Computed values

The (110) face of AgInTe₂ (space group No. 122) (4.5 Å slab) was studied in r2SCAN, where its mean distance to the nearest neighbour equals 2.722 Å, its distance between the film's outermost nuclei equals 3.301 Å and its shortest distance between two atoms equals 2.705 Å.

An ultrathin sheet of epsilon-InSe (space group No. 187) (3L) was studied in PBE+D3(BJ), where its mean distance to the nearest neighbour equals 2.656 Å, its height between the outermost atoms equals 21.98 Å and its mean spacing of the layers equals 8.305 Å.

Within PBEsol, the (11-20) face of GaAlInP₃ (space group No. 156) (9.9 Å slab) is found to have a mean distance to the nearest neighbour of 2.371 Å, a distance between the film's outermost nuclei of 8.748 Å and a shortest distance between two atoms of 2.318 Å.

The (11-20) surface of GaInPSb (space group R3m) (4.2 Å film) was studied in PBEsol, where its mean distance to the nearest neighbour equals 2.431 Å, its distance between the film's outermost nuclei equals 2.883 Å and its shortest distance between two atoms equals 2.318 Å.

The (11-20) face of HfWN₂ (space group No. 187) (8.8 Å slab) was studied in PBE, where its mean distance to the nearest neighbour equals 2.128 Å, its distance between the film's outermost nuclei equals 7.564 Å and its shortest distance between two atoms equals 2.014 Å.

The (010) face of monoclinic KO₃Cl (8.4 Å slab) was studied in r2SCAN, where its mean distance to the nearest neighbour equals 1.729 Å, its distance between the film's outermost nuclei equals 7.812 Å and its shortest distance between two atoms equals 1.474 Å.

The (100) face of TiW₂ (space group No. 69) (7.8 Å slab) was studied in PBEsol, where its mean distance to the nearest neighbour equals 2.582 Å, its distance between the film's outermost nuclei equals 6.271 Å and its shortest distance between two atoms equals 2.478 Å.

Within PBEsol, the (001) face of Ta₂VC₃ (space group No. 71) (9.2 Å slab) is found to have a mean distance to the nearest neighbour of 2.108 Å, a distance between the film's outermost nuclei of 7.630 Å and a shortest distance between two atoms of 2.061 Å.

An ultrathin sheet of HfSn₂Se₆ (space group No. 12) (1 ML) was studied in PBE+D3(BJ), where its mean distance to the nearest neighbour equals 2.702 Å, its height between the outermost atoms equals 3.215 Å, its lattice constant a equals 3.793 Å and its lattice constant b equals 19.81 Å.

Within PBEsol, the (110) face of Cu (6.3 Å slab) is found to have a mean distance to the nearest neighbour of 2.456 Å, a distance between the film's outermost nuclei of 4.888 Å and a shortest distance between two atoms of 2.444 Å.

Within rev-vdW-DF2, a sheet of C (space group R-3m) (2 layers) is found to have a mean distance to the nearest neighbour of 1.423 Å, a height between the outermost atoms of 3.566 Å and a mean spacing of the layers of 3.566 Å.

An ultrathin sheet of CdHfCl₆ (space group No. 146) (3L) was studied in PBE+D3(BJ), where its mean distance to the nearest neighbour equals 2.489 Å, its height between the outermost atoms equals 14.71 Å and its mean spacing of the layers equals 5.907 Å.

The (0001) face of LuF₃ (space group No. 165) (10.3 Å slab) was studied in PBE, where its mean distance to the nearest neighbour equals 2.269 Å, its distance between the film's outermost nuclei equals 9.184 Å and its shortest distance between two atoms equals 2.212 Å.

The (111) face of CoCu₃ (space group No. 221) (8.2 Å slab) was studied in PBEsol, where its mean distance to the nearest neighbour equals 2.478 Å, its distance between the film's outermost nuclei equals 6.112 Å and its shortest distance between two atoms equals 2.470 Å.

The (001) face of Fe₂CoO₃ (space group No. 139) (19.0 Å slab) was studied in PBEsol, where its mean distance to the nearest neighbour equals 2.077 Å, its distance between the film's outermost nuclei equals 17.10 Å and its shortest distance between two atoms equals 2.005 Å.

The (11-20) face of millerite (NiS) (14.1 Å slab) was studied in PBEsol, where its mean distance to the nearest neighbour equals 2.195 Å, its distance between the film's outermost nuclei equals 12.76 Å and its shortest distance between two atoms equals 2.164 Å.